Calculated properties

1. Ca2AlTaO6 [P21/c], (010) surface, 5.4 Å film: HSE06 surface energy 1.22 J/m²
2. Cu5Si [P-62m], neutral Si vacancy (V_Si), cell size N_atoms = 36: HSE06 density of states within about 0.4 eV of the Fermi level 0.233 states/eV per atom
3. Rh3CuGa4 [I4/mmm], (100) surface, 8.0 Å film: HSE06 density of states within about 0.2 eV of the Fermi level 0.244 states/eV per atom
4. Mg2LaZn4 [I4/mmm]: optB88-vdW energy of formation -0.24 eV per atom
5. Co5Ga4Al [P4/mmm], (110) face, 6.0 Å thick: HSEsol calculated band gap 0.00 eV
6. YScAgCu, thin (110)-oriented layer, ~10 Å thick, outermost Y replaced by Lu: MGGAC work function 3.59 eV
7. CoNi [I41/amd], Co-site Pt (Pt_Co), substitution level 1/16: r²SCAN density of states within about 0.4 eV of the Fermi level 0.842 states/eV per atom, spin polarisation near the Fermi level -67.55 %, net spin moment of the cell 39.68 μB, largest spin moment on one atom 2.012 μB
8. Ga2SnBi2 [I4/mmm], (101) face, 11.2 Å thick: HISS work function 4.27 eV
9. CoTeBr [C2/m], ultrathin sheet, 1L: HSE06+BSE binding energy of the lowest direct exciton 0.643 eV, energy of the lowest bright exciton 1.349 eV
10. Ga4Al4NP7 [P1], In substituting for Ga (site 1 of 4), 1 in 8: PBEsol (remark: doubtful: it relaxed to a cell whose proportions differ from the given one's by over 8%) substitution energy 0.65 eV
11. PbPdO2 [Imma], neutral Pb vacancy (V_Pb), supercell size: 32 atoms, reference: pure elements: PBEsol defect formation energy 2.91 eV
12. Fe4Ni [R-3m], (0001) surface, 10.0 Å film: r²SCAN+rVV10 net moment 2.46 μB per atom
13. Sn3Cu2Ag [R-3c]: PET-MAD-S 1.6 (machine-learned potential) energy of formation 0.07 eV per atom
14. Ag7Cu3 [P4/mmm], (110) face, 6.0 Å thick: r²SCAN+rVV10 (remark: doubtful: it includes the strain energy of another functional's geometry) surface energy 1.40 J/m²
15. D022 VPd3 [I4/mmm], Au substituting for Pd (site 1 of 2), 1 in 24: HSE06 (remark: doubtful: it includes the strain energy of another functional's geometry) substitution energy 0.20 eV
16. CsMgH3 [R-3m], O substituting for H (site 1 of 2), 3.7% O: r²SCAN net spin moment of the cell 1 μB, largest spin moment on one atom 0.304 μB